First-principles data

When a (010)-oriented S3SbSc surface (Pnma) (atoms: as cut) is calculated with r2SCAN+rVV10, the E_vac − E_VBM (semilocal DFT) is 5.24 eV and the χ (semilocal DFT) is 3.60 eV. We ran r2SCAN+rVV10 on a (10-10)-oriented Mg3MoO6 surface (R3) (atoms: as cut, against: water) and found that its E_vac − E_VBM (semilocal DFT) is 5.51 eV and its χ (semilocal DFT) is 2.69 eV. We ran r2SCAN+rVV10 on a (100)-oriented GeSSe surface (I2_12_12_1) and found that its E_vac − E_VBM (semilocal DFT) is 6.36 eV and its χ (semilocal DFT) is 4.28 eV. When the (101) surface of CuAlTeSe (I212121) is calculated with r²SCAN (remark: from the mean of two faces 0.4 eV apart), the E_vac − E_VBM (semilocal DFT) is 5.25 eV and the χ (semilocal DFT) is 4.01 eV.